Task: estimate the harmonic transition-state theory on optB88-vdW//rev-vdW-DF2 result for the reaction SiO* → O* + Si* on Mo/Si-terminated tetragonal MoSi2(110) (remark: the same calculation in rev-vdW-DF2 missed its lab check on barriers).
Answer: log10 k_fwd (s⁻¹) at 200 °C 9.8, log10 k_fwd (s⁻¹) at 300 °C 10.3, log10 k_fwd (s⁻¹) at 400 °C 10.7, lg(k_rev/s⁻¹) at 300 °C, site-normalised, unit coverages 6.2 and log10 of the reactive sticking coefficient at 300 °C 0.0

Task: estimate the r2SCAN+rVV10 result for one HCl molecule in SiO2 (amorphous, low density) (bottleneck of one cell, ring = 8 Si + 8 O, d(bottleneck center–nearest atom) = 2.35 Å in the unperturbed host, guest–host d_min = 1.83 Å for H···O) (remark: the glass is a bond-switching model; the top is approximate, as no saddle converged).
Answer: hopping distance for the barrier crossing 4.8 Å, maximum host-atom displacement between the endpoints of the migration step 0.8 Å, activation energy for that single hop out of the shallower well (coarser computational settings) 0.61 eV and single-hop migration barrier from the deeper site (coarser settings) 1.03 eV

Q: What does LAK on r2SCAN geometries give for an O atom (bonded to 1 In and 3 Zn; 2.84 Å from the defect) at an O vacancy (charge 0; the missing O was bonded to 1 In, 1 Ga and 1 Zn; nearest metals Zn at 2.2 Å, In at 2.2 Å, Ga at 2.6 Å, Zn at 3.2 Å and Zn at 3.3 Å) in amorphous InGaZnO4 of low density (5.53 g/cm³) (remark: such values missed their lab check; a learned potential made the glass; it may ionize in a larger cell)?
A: The ¹⁷O quadrupolar coupling constant C_Q is 2.81 MHz.

Task: estimate the optB88-vdW//rev-vdW-DF2 result for CH3CH2I* dissociation to CH2CH2I* + H* on CH3/Ru(0001) with 5.9 CH3 species/nm² (1.02 nm² of surface per periodic cell) (remark: the same calculation in rev-vdW-DF2 missed its lab check on clean surfaces' barriers; an adsorbed state may be short-lived; the saddle is mainly another motion than the bond's breaking; further bonds break past the saddle; the top lies below the separated reactants or products).
Answer: ETS − E(separately adsorbed products) -0.27 eV

Task: estimate the DFT-r2SCAN result for N at the O position complexed with N at the O position (N_{O}–N_{O}) in bixbyite In2O3 (minimum-energy configuration at every charge state) (remark: the supercell may bias an open shell's anisotropy; not checked against measurements).
Answer: minimum principal component of the elastic dipole tensor, charge state +3, Fermi level at the valence band maximum (positive for expansion) 11.2 eV, middle of the three eigenvalues of the elastic dipole P, charge state q = +3, Fermi level pinned at the VBM, P > 0 for expansion 16.2 eV and highest elastic dipole principal value for the defect with charge +3, Fermi level at the top of the valence band (expansion positive) 17.9 eV

Q: What does optB88-vdW//rev-vdW-DF2 give for the reaction cyclo[CCCHCHCH]* → CCHCHCHC* on Sc/Si-terminated ScSi(010) (axes c < a < b) (remark: the same calculation in rev-vdW-DF2 missed its lab check)?
A: The barrier height from the adsorbed reactant to the transition state is 0.96 eV.

Q: What does DFT-HSE06 give for N at the O position (N_{O}) in β-Ga2O3 (4-fold Ga-coordinated O site, mean distance 2.01 Å, total magnetic moment 1 μB for q = 0 and 0 μB for q = -1, metastable configuration for q = 0)?
A: The generalised configuration coordinate offset ΔQ between the 0 and -1 charge states is 3.06 amu^½ Å and the largest atomic displacement between the 0 and -1 charge states is 0.23 Å.

Task: estimate the ωB97M-V//r2SCAN+rVV10 result for the reaction SiCl2(g) + H* → SiHCl2* (insertion in a surface bond) at a surface Si atom on biaxially strained H-covered Si(001)-(2×1), ε = −1.5% (cell cross-section 2.29 nm² parallel to the surface) (remark: not checked against measurements).
Answer: adsorption energy prior to reaction, negative for binding -0.50 eV and reaction energy relative to the separated reactants -1.81 eV